crystal	space group	functional	bulk modulus [GPa]
HfTa2TiSi4	R3m	MACE-MPA-0 (machine-learned potential)	121